DFT results

With HISS, we obtain for interstitial H near the SiO₂/GaN interfaces on both polar faces (1.8 Å into the amorphous SiO2 from interface 1, the Ga face, (0001), of GaN against SiO2, bonded to 1 O at charge +1, bonded to 1 Ga at charge -1) (remark: one site in one model; shallow levels aren't counted) an equilibrium charge state with EF = E_VBM of GaN of 1 e and a q (EF at GaN CBM) of -1 e.